Computed values

crystal & space group & method & formation energy [eV/atom] \\
\hline
ThIn$_2$Hg$_2$I$_6$ & C2/m & r2SCAN+rVV10 & -0.73 \\
YCuGa & P-6m2 & r2SCAN & -0.57 \\
Ga$_3$Zn$_3$Zr$_2$ & Pmmm & r2SCAN & -0.51 \\
Ru$_4$WTa$_5$ & P4/mmm & r2SCAN & -0.33 \\
Mg$_4$Ba$_2$Ge$_3$Si & P$\bar{4}$m2 & r2SCAN & -0.47 \\
Sn$_4$Pd$_2$CeSr & Amm2 & r2SCAN & -0.74 \\
MnCoBr$_4$ & C2/m & r2SCAN+U+rVV10 & -0.96 \\
Bi$_3$Mg$_3$La & P6$_3$/m & r2SCAN+rVV10 & -0.49 \\
TaAgRb$_2$Te$_4$ & Fddd & r2SCAN+rVV10 & -0.75 \\
Heusler MnCo$_2$Sb & - & r2SCAN & -0.17 \\
Ga$_4$Ti$_2$Y & I4/mmm & r2SCAN & -0.61 \\
Zn$_4$PdRh$_3$ & I4/mmm & r2SCAN & -0.50 \\
Zn$_2$RuSc$_8$ & C2/m & r2SCAN & -0.29 \\
ScHfNi2Sb2 & I-42d & r2SCAN & -0.80 \\
PuCe$_3$O$_8$ & R$\bar{3}$m & r2SCAN+U & -3.73 \\
W13Mo3 & Amm2 & r2SCAN & 0.00 \\
Sc3NiGa3Si2 & P-62m & r2SCAN & -0.71 \\
Ni6Co3S8 & Imm2 & r2SCAN & -0.46 \\
Pt$_9$Fe$_2$Mo & P4/mmm & r2SCAN & -0.28 \\
TaNiPt2 & I4/mmm & r2SCAN & -0.69 \\
Ta$_3$CrSr$_4$O$_{12}$ & Im$\bar{3}$m & r2SCAN+U & -3.19 \\
AlNi$_2$Mg & Fm$\bar{3}$m & r2SCAN & -0.40 \\
NaClO$_2$·3H$_2$O & P$\bar{1}$ & r2SCAN+rVV10 & -0.98 \\
Ni$_6$CoMo & Amm2 & r2SCAN & 0.05 \\
PuY$_3$Rb$_4$Te$_8$ & R$\bar{3}$m & r2SCAN+rVV10 & -1.61 \\
Np$_2$HgK$_3$O$_9$ & P$\bar{3}$m1 & r2SCAN & -2.31 \\
UPb$_2$Li$_2$S$_6$ & C2/m & r2SCAN+rVV10 & -1.12 \\
Er$_2$Te$_4$O$_{11}$ & C2/c & r2SCAN & -2.02 \\
Cu$_2$Pt$_3$Pd & P$\bar{3}$m1 & r2SCAN & -0.14 \\
In$_2$Ti$_6$Ge & P$\bar{6}$2m & r2SCAN & -0.33 \\
C$_{15}$H$_{13}$Cl$_2$NOS & P$\bar{1}$ & r2SCAN+rVV10 & -0.06 \\
HgC$_4$N$_2$H$_4$Br$_2$ & Imma & r2SCAN+rVV10 & -0.06 \\